DFT-PBEsol gives C2 Si1 Sn1 (P-4m2, no. 115) (+1.5% biaxial strain in the (110) plane) a lattice strain perpendicular to the (110) planes of -1.264 %.

DFT-r2SCAN gives In3 N4 Sc1 (P3m1, no. 156) a formation energy per atom of -0.55 eV atom⁻¹.

AM05 predicts that wurtzite aluminium antimonide (P6<sub>3</sub>mc, no. 186) (+0.75% biaxial strain in the (0001) plane) has a theoretical minimum direct band gap of 0.889 eV. Measurements on unstrained AlSb (F-43m) find a smallest direct gap of 2.27 eV (300 K).

r²SCAN+D3(BJ) gives Hf2ZrTiO8 (I-4) (-2.4% biaxial strain in the (100) plane) (remark: doubtful) a CBM effective mass of 2.80 m0.